Simulation summary

[r²SCAN with HSE06 band edges] Si, point defect P_Si (remark: further charges may be stable): (+1/0) CTL above the VBM = 1.12 eV, donor ionization energy (+1/0) = 0.03 eV [experimental value: Si (Fd-3m): defect level above the valence band 1.056 eV (for P, donor), defect level below the conduction band 44 meV (for P, donor, approximate)]
[HSE06 hybrid DFT] chalcopyrite MgGeAs2, point defect C_As: acceptor ionization energy (0/−1) = 0.03 eV, (0/−1) CTL below the CBM = 1.49 eV